Simulation summary

According to harmonic transition-state theory on optB88-vdW//rev-vdW-DF2, the reaction Al(CH3)2* + TiI4* → Al(CH3)2I* + TiI3* on Al-terminated Al3Ti(110) (remark: the same calculation in rev-vdW-DF2 missed its lab check on barriers; the saddle is only one stage's, and another may be higher; DFT didn't follow the whole path; further bonds break past the saddle) has a log10 of the forward rate constant in s⁻¹ (200 °C, per site at unit coverages) of 9.9, a log10 of the forward rate constant in s⁻¹ (300 °C, per site at unit coverages) of 10.2 and a log10 of the forward rate constant in s⁻¹ (400 °C, per site at unit coverages) of 10.5.